Simulation summary

bond scission of adsorbed CCHCHC(CH)CHC that gives CCHCHC(C)CHC* and H* on rhodium (111) by harmonic transition-state theory on RPBE//rev-vdW-DF2 -> log10 of the forward rate constant in s⁻¹ (200 °C) 11.5, log10 of the forward rate constant in s⁻¹ (300 °C) 11.9, log10 of the forward rate constant in s⁻¹ (400 °C) 12.2, log10 of the backward rate constant in s⁻¹ (300 °C, per site at unit coverages) 8.1
gas-phase DEA channel W(PH₃) + e⁻ → W⁻ + PH₃ by PBE0-D3(BJ)//ωB97X-D3(BJ) (remark: not checked against measurements; includes a large, rough spin-orbit shift; a ground state's spin is unsure; the neutral has a lower form) -> thermochemical threshold energy at 0 K -0.08 eV
CdF₂ (111), top Cd atom (originally bonded to 7 F) carrying 2 CH3 (the surface has 2 F fewer), 1.50 nm² surface cell by r²SCAN+rVV10 (remark: a state may be metastable) -> Bader charge of the Cd atom 1.07 e, total Bader charge of the ligands -0.70 e, outward displacement of the Cd atom 0.61 Å, length of the Cd atom's shortest bond to the surface 2.32 Å, number of the Cd atom's remaining bonds to the surface 2
hydrogenated amorphous silicon carbon nitride (SiCN:H) with 39 at.% H (model composition Si₃₆N₂₂C₂₈H₅₄), reaction Si-C + CH3OH → Si-OCH3 + H-C of one molecule with one Si-C bond, representative scissile bond of 1.89 Å, attacked Si center bearing 3 N and 1 C, departing C bearing 2 H and 2 Si, angled 107°, 110° and 115° from that bond by PBE0-D3(BJ) on r²SCAN+rVV10 geometries (remark: the glass is a bond-switching model) -> computed gap of the cell at Γ (before the molecule comes) 5.46 eV, computed gap of the cell at Γ (with the molecule beside it, before it reacts) 5.52 eV, computed gap of the cell at Γ (at the transition state) 5.43 eV, computed gap of the cell at Γ (in the product) 5.43 eV
amorphous GaZnO_x (Ga/Zn = 1/2), O atom (bonded to 1 Ga and 3 Zn; 3.85 Å from the defect) at interstitial H (charge -1; as H on metal; nearest metals Zn at 1.7 Å, Zn at 1.7 Å, Zn at 2.6 Å, Ga at 2.6 Å and Zn at 3.4 Å) by r²SCAN (remark: not checked against measurements; a learned potential made the glass; usually not the lowest form at this charge; without the cell's charged background, about 0.2 eV higher per unit of positive charge; with the core hole its sign may differ) -> initial-state O 1s binding-energy shift (relative to its element's mean in the defect-free film) 0.38 eV, initial-state O 1s binding-energy shift (relative to the same atom without the defect) -0.12 eV
amorphous TiO2 with 4.1 OH per nm², reaction O-H* + HfCl4 → O-HfCl3* + HCl at a full inhibitor layer of acetylacetone (enol) (bound by Hacac + OH* → C5H7O2* + H2O; 2.0 per nm²), less one molecule per cell,, 1.46 nm² cell, gas at 10 Pa by transition-state theory on optB88-vdW//r²SCAN+rVV10 (remark: not checked against measurements; one patch of a glass that a learned potential made; with estimated vibrations) -> log10 of the net rate per site in s⁻¹, ignoring competing reactions (150 °C) 3.8, log10 of the net rate per site in s⁻¹, ignoring competing reactions (250 °C) 4.1, log10 of the net rate per site in s⁻¹, ignoring competing reactions (350 °C) 4.1
SiGe (F-43m) at a substitutional Al doping level of 7.3×10²⁰ cm⁻³ (Ge-site dopant fraction x = 3.12%), ordered alloy supercell, periodic charge-neutral doping, pristine r2SCAN lattice constants, SOC not included by TASK on r²SCAN geometries (remark: not checked against measurements) -> shift of the valence band edge on doping (aligned at the host's cores) 0.108 eV, spectral weight kept by the valence band edge 97 %, share of the valence band edge on Al 2.0 %, shift of the conduction band edge on doping (aligned at the host's cores) 0.049 eV, spectral weight kept by the conduction band edge 99 %, share of the conduction band edge on Al 0.7 %
amorphous InGaZnO4 (cooled at 270 K/ps), In atom (neighbours O at 2.01, 2.06, 2.14, 2.26, 2.36 and 2.51 Å; nearest metal Ga at 3.01 Å; 5.23 Å from the defect) at an O vacancy (charge +1; the missing O was bonded to 2 Ga and 1 Zn; nearest metals Ga at 1.8 Å, Ga at 2.0 Å, Zn at 2.5 Å, Zn at 3.1 Å and In at 3.3 Å) by LAK on r²SCAN geometries (remark: a learned potential made the glass; this form is never the stable one in HSE06) -> net s spin on the atom (in its PAW sphere) 0.001 electrons, net p spin on the atom (in its PAW sphere) 0.001 electrons, net d spin on the atom (in its PAW sphere) 0.000 electrons
the reaction cyclo[CCHCH(O)CH2CH2CH]* → cyclo[CCCH2CH2CH(O)CH]* + H* on W(110) by harmonic transition-state theory on r²SCAN+rVV10//rev-vdW-DF2 (remark: the same calculation in rev-vdW-DF2 missed its lab check on barriers) -> log10 of the forward rate constant in s⁻¹ (200 °C) 11.2, log10 of the forward rate constant in s⁻¹ (300 °C) 11.6, log10 of the forward rate constant in s⁻¹ (400 °C) 11.9, log10 of the backward rate constant in s⁻¹ (300 °C, per site at unit coverages) 1.4
dissociative electron attachment to gas-phase RhF₂Cl yielding F⁻ and RhFCl by B2GP-PLYP-D3(BJ)//ωB97X-D3(BJ) (remark: not checked against measurements) -> thermochemical threshold energy at 0 K -0.47 eV
S substituting for Ti at the coincidence interface of C54 TiSi2(001) with bcc Ta(110), most stable site, one solute atom per 1.18 nm², matched at 6:15 surface cells, rotated by 10.7°, Ta strained by 1.6% and 0.2%, with a the shortest axis and c the longest by r²SCAN (remark: an idealized interface, with no sites tried inside the Ta) -> shortest S-Ta distance from the solute 2.44 Å, shortest S-Si distance from the solute 2.58 Å, shortest S-Ti distance from the solute 2.81 Å, Bader charge of the S solute -1.13 e, Voronoi volume of the S solute 16.9 Å³
wurtzite GaN with Mg on 4.17% of the cation sites and Nb on 2.08% of the cation sites, stress-free, one quasi-random Ga45Mg2NbN48 cell, uniform polarization reversal through the layered hexagonal structure by LDA (remark: not checked against measurements) -> switching barrier 425.3 meV per formula unit, energy of the reversed state relative to the start, with the dopants left in place 0.5 meV per formula unit, spontaneous polarization (half the charge switched along c) 134.8 μC/cm²